Simulation summary

Calculations on PtSO4 (space group C2/c) with DFT-r2SCAN yield a magnetic moment of 0.00 μB per atom.

With r2SCAN+rVV10, we obtain for Cd5Te4S (space group R3m) a lattice thermal conductivity along a at 300 K by the Boltzmann equation in r2SCAN of 3.27 W/(m K), a lattice thermal conductivity along b at 300 K by the Boltzmann equation in r2SCAN of 3.27 W/(m K), a lattice thermal conductivity along c at 300 K by the Boltzmann equation in r2SCAN of 2.62 W/(m K), a free path beyond which half of the heat is carried at 300 K by the Boltzmann equation in r2SCAN of 101.0 nm, a mean lattice thermal conductivity with one isotope of each element at 300 K by the Boltzmann equation in r2SCAN of 3.08 W/(m K) and a share of the heat-carrying phonons' scattering that is by four-phonon collisions at 300 K by the Boltzmann equation in r2SCAN of 33.6 %.

With DFT-r2SCAN, we obtain for the scandium nickel telluride Sc6NiTe2 (space group P-62m) a density of 4.97 g/cm³, an energy above competing phases of -10 meV/atom, a cohesive energy of 4.45 eV/atom and a states at Fermi level of 1.08 per eV per atom.

With DFT-HSE06, we obtain for InSnS3 (space group R-3) a calculated band gap of 1.10 eV.